crystal & case & theory & remark & result \\
\hline
Al(dmap)(CH3)2 adsorbed on Al-terminated NiAl(100) & dmap: 1-dimethylamino-2-propoxide & detailed balance with unit sticking on rev-vdW-DF2 & this method missed its lab check on binding energies; some starts fell apart, so it may be short-lived & desorption rate constant at 200 °C, log10(k/s⁻¹) -3.7; desorption rate constant at 300 °C, log10(k/s⁻¹) 0.3; desorption rate constant at 400 °C, log10(k/s⁻¹) 3.1 \\
Al(hfac)Cl2 adsorbed on Al/Cu-terminated θ-CuAl2(101) & hfac: hexafluoroacetylacetonate & detailed balance with unit sticking on r2SCAN+rVV10//rev-vdW-DF2 & the same calculation in rev-vdW-DF2 missed its lab check on binding energies; the surface itself rearranges & desorption rate constant at 200 °C, log10(k/s⁻¹) 0.5; desorption rate constant at 300 °C, log10(k/s⁻¹) 3.6; desorption rate constant at 400 °C, log10(k/s⁻¹) 5.8 \\
adsorbed Al(N(CH$_{3}$)$_{2}$)2F on the Al–Ru-terminated (110) surface of RuAl & - & detailed balance with unit sticking on r2SCAN+rVV10//rev-vdW-DF2 & the same calculation in rev-vdW-DF2 missed its lab check on binding energies; the slab's lower magnetic state isn't used & desorption rate constant at 200 °C, log10(k/s⁻¹) -14.3; desorption rate constant at 300 °C, log10(k/s⁻¹) -8.4; desorption rate constant at 400 °C, log10(k/s⁻¹) -4.3 \\
CH$_{2}$CHCHCH$_{2}$(ads) on hex. MoSi$_{2}$(10-11) (Si-term.) & - & detailed balance with unit sticking on r2SCAN+rVV10//rev-vdW-DF2 & the same calculation in rev-vdW-DF2 missed its lab check on binding energies & desorption rate constant at 200 °C, log10(k/s⁻¹) 0.1; desorption rate constant at 300 °C, log10(k/s⁻¹) 3.2; desorption rate constant at 400 °C, log10(k/s⁻¹) 5.4 \\
CuCl on the (001) face of Al/Cu-terminated η2-CuAl in the b < c < a setting & - & detailed balance with unit sticking on optB88-vdW//rev-vdW-DF2 & the same calculation in rev-vdW-DF2 missed its lab check on binding energies & desorption rate constant at 200 °C, log10(k/s⁻¹) -21.2; desorption rate constant at 300 °C, log10(k/s⁻¹) -14.7; desorption rate constant at 400 °C, log10(k/s⁻¹) -10.2 \\
CO/Rh(100) & - & detailed balance with unit sticking on r2SCAN+rVV10//rev-vdW-DF2 & the same calculation in rev-vdW-DF2 missed its lab check on binding energies & desorption rate constant at 200 °C, log10(k/s⁻¹) -8.4; desorption rate constant at 300 °C, log10(k/s⁻¹) -4.2; desorption rate constant at 400 °C, log10(k/s⁻¹) -1.3 \\
Sc(MeCp)3 adsorbed on Sc/Si-terminated ScSi(010) (axes c < a < b) & - & detailed balance with unit sticking on r2SCAN+rVV10//rev-vdW-DF2 & the same calculation in rev-vdW-DF2 missed its lab check on binding energies; an adsorbed state has a lower form, perhaps behind a barrier & desorption rate constant at 200 °C, log10(k/s⁻¹) -1.5; desorption rate constant at 300 °C, log10(k/s⁻¹) 2.3; desorption rate constant at 400 °C, log10(k/s⁻¹) 4.9 \\
H$_{2}$/Ir(100) & - & detailed balance with unit sticking on rev-vdW-DF2 & this method missed its lab check on binding energies; some starts fell apart, so it may be short-lived & desorption rate constant at 200 °C, log10(k/s⁻¹) 11.7; desorption rate constant at 300 °C, log10(k/s⁻¹) 11.6; desorption rate constant at 400 °C, log10(k/s⁻¹) 11.6 \\
SiBr$_{3}$N(CH$_{3}$)$_{2}$ on Si-terminated HfSi(210) (b < c < a setting) & - & detailed balance with unit sticking on optB88-vdW//rev-vdW-DF2 & the same calculation in rev-vdW-DF2 missed its lab check on binding energies & desorption rate constant at 200 °C, log10(k/s⁻¹) 5.4; desorption rate constant at 300 °C, log10(k/s⁻¹) 7.5; desorption rate constant at 400 °C, log10(k/s⁻¹) 9.0 \\
PF$_{3}$ adsorbate on Mo$_{5}$Si$_{3}$(110), Si-terminated & - & detailed balance with unit sticking on r2SCAN+rVV10//rev-vdW-DF2 & the same calculation in rev-vdW-DF2 missed its lab check on binding energies & desorption rate constant at 200 °C, log10(k/s⁻¹) 1.5; desorption rate constant at 300 °C, log10(k/s⁻¹) 4.1; desorption rate constant at 400 °C, log10(k/s⁻¹) 5.9 \\
iPr-dad adsorbed on Ni/Si-terminated NiSi(010) (axes b < a < c) & iPr-dad: 1,4-diisopropyl-1,4-diazabutadiene & detailed balance with unit sticking on RPBE//rev-vdW-DF2 & the same calculation in rev-vdW-DF2 missed its lab check on binding energies; may include a sideways shift of the top layer, which this method favours & desorption rate constant at 200 °C, log10(k/s⁻¹) 7.2; desorption rate constant at 300 °C, log10(k/s⁻¹) 9.4; desorption rate constant at 400 °C, log10(k/s⁻¹) 10.9 \\
Al(CH3CH(CH2)CH3)2Cp adsorbed on Al-terminated Ni2Al3(10-11) & - & detailed balance with unit sticking on rev-vdW-DF2 & this method missed its lab check on binding energies; an adsorbate's ring lies on the surface, and has nearly left its metal & desorption rate constant at 200 °C, log10(k/s⁻¹) -2.2; desorption rate constant at 300 °C, log10(k/s⁻¹) 1.7; desorption rate constant at 400 °C, log10(k/s⁻¹) 4.3 \\
AlBr2Cl adsorbed on Al-terminated D023-ZrAl3(110) & - & detailed balance with unit sticking on r2SCAN+rVV10//rev-vdW-DF2 & the same calculation in rev-vdW-DF2 missed its lab check on binding energies & desorption rate constant at 200 °C, log10(k/s⁻¹) -7.6; desorption rate constant at 300 °C, log10(k/s⁻¹) -3.3; desorption rate constant at 400 °C, log10(k/s⁻¹) -0.4 \\
SiH$_{2}$F$_{2}$ on the Si/Ti-terminated (0001) surface of Ti$_{5}$Si$_{3}$ & - & detailed balance with unit sticking on optB88-vdW//rev-vdW-DF2 & the same calculation in rev-vdW-DF2 missed its lab check on binding energies; the program warned about an electronic state & desorption rate constant at 200 °C, log10(k/s⁻¹) -6.2; desorption rate constant at 300 °C, log10(k/s⁻¹) -2.1; desorption rate constant at 400 °C, log10(k/s⁻¹) 0.7 \\
cyclo[C(CH3)(SiH3)CHCHCHCH] adsorbed on Si-terminated ZrSi2(021) (axes c < a < b) & - & detailed balance with unit sticking on r2SCAN+rVV10//rev-vdW-DF2 & the same calculation in rev-vdW-DF2 missed its lab check on binding energies & desorption rate constant at 200 °C, log10(k/s⁻¹) 4.0; desorption rate constant at 300 °C, log10(k/s⁻¹) 6.7; desorption rate constant at 400 °C, log10(k/s⁻¹) 8.6 \\
Co(Me-amd)2 adsorbed on Al/Co-terminated CoAl(110) & Me-amd: N,N'-dimethylacetamidinate & detailed balance with unit sticking on rev-vdW-DF2 & this method missed its lab check on binding energies & desorption rate constant at 400 °C, log10(k/s⁻¹) -2.8 \\